First-principles data

1. amorphous InGaZnO₄, O atom (neighbours Zn at 1.96 Å (which has 5 O), In at 2.12 Å (4 O), In at 2.16 Å (5 O), In at 2.36 Å (7 O); 3.14 Å from the defect) at an O vacancy holding one H (charge 0; as H on metal; the missing O was bonded to 2 In and 1 Zn; nearest metals In at 2.0 Å, In at 2.0 Å, Zn at 2.2 Å, Ga at 2.9 Å and Ga at 3.0 Å): HSE06 on r²SCAN geometries (remark: a learned potential made the glass; it may ionize in a larger cell; this form is never the stable one in HSE06) s contribution to the local spin moment in the PAW sphere 0.009 electrons, p-orbital spin population in the atom's PAW sphere 0.059 electrons